Relaxed structures from a DFT study of the gas-phase oxidative addition Rh(hfac)(CO)2 + NH3 → RhH(hfac)(NH2)(CO)2; hfac: hexafluoroacetylacetonate

They can include metastable forms and fragments. Learned potentials proposed many of the starting structures.

A free molecule (7 C, 6 F, 4 H, 1 N, 4 O and 1 Rh atoms, singlet), relaxed in ωB97X-D3(BJ):
23
pbc="F F F"
Rh -0.671 -0.434 1.627
C 0.029 -2.276 1.944
O 0.427 -3.31 2.162
C -2.381 -0.699 2.316
O -3.423 -0.811 2.745
H -0.292 -0.052 3.059
N -1.172 1.471 1.273
H -1.319 2.005 2.125
H -2.056 1.513 0.77
O -1.186 -0.791 -0.442
C -0.482 -0.357 -1.382
C 0.781 0.253 -1.339
H 1.227 0.579 -2.274
C 1.516 0.43 -0.161
O 1.228 0.127 1.024
C 2.927 1.059 -0.266
F 3.846 0.194 0.195
F 3.264 1.38 -1.526
F 2.991 2.173 0.475
C -1.148 -0.562 -2.765
F -1.396 -1.866 -2.967
F -2.319 0.096 -2.809
F -0.393 -0.124 -3.785
